DFT results

When cubic AgLaMg2 (F-43m, No. 216) is calculated with SevenNet-l3i5 (machine-learned potential) (remark: without LO-TO splitting), the highest Γ-point phonon frequency is 201 cm-1. When tetragonal CaMg2Zn3 (P4/mmm, No. 123) is calculated with optPBE-vdW (remark: without LO-TO splitting), the highest Γ-point phonon frequency is 224 cm-1. When HgGaBr4 (P-1) (at 1.5 GPa) is calculated with PET-MAD-S 1.6+D3(BJ) (machine-learned potential) (remark: without LO-TO splitting), the highest Γ-point phonon frequency is 295 cm-1. We ran r²SCAN+D3(BJ) on fluorite-type strontium chloride (Fm-3m, No. 225) (-2.4% [110] uniaxial strain, lateral dimensions fixed) (remark: without LO-TO splitting) and found that its highest Γ-point phonon frequency is 199 cm-1. When orthorhombic As2GaIn (Pmm2, No. 25) is calculated with DFT (PBEsol) (remark: without LO-TO splitting), the highest Γ-point phonon frequency is 196 cm-1. When B2 CoGa is calculated with HSE06 hybrid DFT (remark: without LO-TO splitting), the highest Γ-point phonon frequency is 241 cm-1. When B2PAs (P-4m2) (+4.5% shear strain between [100] and [001]) is calculated with r2SCAN meta-GGA (remark: without LO-TO splitting), the highest Γ-point phonon frequency is 789 cm-1. When orthorhombic AuClRb2 (Cmcm, No. 63) (-1.2% [010] uniaxial strain) is calculated with DFT (PBEsol) (remark: without LO-TO splitting), the highest Γ-point phonon frequency is 155 cm-1. When Pt5Al (Cmmm) is calculated with r2SCAN meta-GGA (remark: without LO-TO splitting), the highest Γ-point phonon frequency is 245 cm-1. We ran r2SCAN meta-GGA on rhombohedral Hg4Se3Te (R3m, No. 160) (biaxially strained by -1.2% in the (11-20) plane) (remark: without LO-TO splitting) and found that its highest Γ-point phonon frequency is 174 cm-1. We ran rVV10 on rhombohedral AlEu2Ga (R3m, No. 160) (remark: without LO-TO splitting) and found that its highest Γ-point phonon frequency is 284 cm-1. We ran DFT (PBEsol) on tetragonal RuZr4 (I4/m, No. 87) (remark: without LO-TO splitting) and found that its highest Γ-point phonon frequency is 212 cm-1. When SrLaPSe (R3m) (-0.8% biaxial strain in the (0001) plane) is calculated with r2SCAN meta-GGA (remark: without LO-TO splitting), the highest Γ-point phonon frequency is 249 cm-1. We ran PET-OMat-S (machine-learned potential) on trigonal Al2CuPt3Y2 (P3m1, No. 156) (remark: without LO-TO splitting) and found that its highest Γ-point phonon frequency is 299 cm-1. We ran rVV10 on orthorhombic GaInO3 (Cmc21, No. 36) (-0.75% [100] uniaxial strain) (remark: without LO-TO splitting) and found that its highest Γ-point phonon frequency is 671 cm-1. We ran r2SCAN meta-GGA on Ga2S2Se (I41md) (remark: without LO-TO splitting) and found that its highest Γ-point phonon frequency is 395 cm-1.